First-principles data

LaPd5Al2 in I4/mmm, neutral La vacancy, 32-atom cell | r2SCAN-L | density of states within about 0.4 eV of the Fermi level 0.348 states/eV per atom
Rh3Pu in No. 221 | HISS | density of states within about 0.4 eV of the Fermi level 1.519 states/eV per atom
GaIr2Ti8 in No. 12 | r2SCAN+D3(BJ)+SOC | density of states within about 0.4 eV of the Fermi level 0.988 states/eV per atom
B2 IrAl in Pm-3m, W substituting for Ir, 1 in 16 | WC (remark: doubtful: a missing or small moment may come from starting with too little spin, or none) | density of states within about 0.4 eV of the Fermi level 0.268 states/eV per atom
Sc4CNO2 in No. 139, neutral V_O center, 40-atom supercell | DFT (PBEsol) | density of states within about 0.4 eV of the Fermi level 0.215 states/eV per atom
A15 tungsten, Y_W center (14-fold site), 1-in-32 replacement | optB88-vdW | density of states within about 0.4 eV of the Fermi level 0.512 states/eV per atom
Zr2Pd2Cu2GaAl in P-4m2 | DFT (PBEsol) | density of states within about 0.4 eV of the Fermi level 0.415 states/eV per atom | shear modulus (Hill average) 30.56 GPa | Young's modulus (Hill average) 86.00 GPa | elastic constant C11 207.3 GPa | elastic constant C12 110.5 GPa | elastic constant C13 144.4 GPa
titanium disilicide in No. 153, Pd_Si center, 1-in-18 replacement | HSE12+SOC | density of states within about 0.4 eV of the Fermi level 0.332 states/eV per atom